According to HSE, MgCdVO4 [Cm, #8] (remark: doubtful: the cell and its end members may not have kept one structure) has an E_mix (ref. Mg2VO4 and Cd2VO4, both C2/m) of 13.16 meV per atom.